First-principles data

Task: estimate the harmonic transition-state theory on optB88-vdW//rev-vdW-DF2 result for the dissociation of adsorbed SiF4 into adsorbed SiF3 and F on Ru(0001) (remark: the same calculation in rev-vdW-DF2 missed its lab check on barriers; DFT didn't follow the whole path).
Answer: log₁₀ of the forward rate constant kf (s⁻¹) at 200 °C 5.1, log₁₀ of the forward rate constant kf (s⁻¹) at 300 °C 6.3, log₁₀ of the forward rate constant kf (s⁻¹) at 400 °C 7.1, log10 of the reverse rate coefficient in s⁻¹ per surface site at 300 °C, for unit coverages of the reacting species 7.2 and log10 of the reactive uptake coefficient per gas-surface collision at T = 300 °C -6.2

Task: estimate the harmonic transition-state theory on r2SCAN+rVV10//rev-vdW-DF2 result for *N2H4 + *Br → *NH2NH + *HBr on Mo(111) (remark: the same calculation in rev-vdW-DF2 missed its lab check on barriers).
Answer: log10 of the forward rate constant in s⁻¹ at 200 °C, per site at unit coverages -3.4, log10 of the forward rate constant in s⁻¹ at 300 °C, per site at unit coverages -0.4, log10 of the forward rate constant in s⁻¹ at 400 °C, per site at unit coverages 1.6 and log10 of the reverse rate coefficient in s⁻¹ per surface site at 300 °C, for unit coverages of the reacting species 11.2